Q: What does rev-vdW-DF2 give for SnC (tin carbide) (space group P6₃/mmc) (remark: without LO-TO splitting)?
A: The highest phonon wavenumber at q = 0 (without LO–TO splitting) is 704 cm^-1.

Task: estimate the LDA result for ordered AlAs₀.₂₅Sb₀.₇₅ (space group Cmmm).
Answer: enthalpy of formation 0.16 eV/atom

Q: What does GLLB-SC give for ordered Hf₀.₇₅Zr₀.₂₅O₂ (space group Amm2) (+1.6% biaxial strain in the (100) plane, other dimensions held)?
A: The calculated band gap Eg is 7.66 eV.

Q: What does PET-MAD-S 1.6 (machine-learned potential) give for TaSiC2 (space group P3m1)?
A: The enthalpy of formation is -0.13 eV/atom.

Task: estimate the MACE-MPA-0 (machine-learned potential) result for WMo6C7 (space group P-6m2) (-0.8% biaxial strain in the (11-20) plane).
Answer: cell volume per atom 10.2 Å³ per atom

Task: estimate the PBE+D3(BJ) result for SnSeTe (space group P3m1).
Answer: cell volume per atom 27.1 Å³ per atom

Q: What does r²SCAN give for ordered Sr₀.₅Ca₀.₅RuO₃ (space group Imm2)?
A: The cell parameter a is 5.497 Å, the b lattice parameter is 7.739 Å, the c lattice constant is 5.575 Å, the density ρ is 5.963 g/cm³ and the mean NN distance is 2.064 Å.

Q: What does rev-vdW-DF2 give for YAl2N3 (space group Immm) (on the lattice of YSc2N3)?
A: The calculated minimum direct energy gap is 1.018 eV.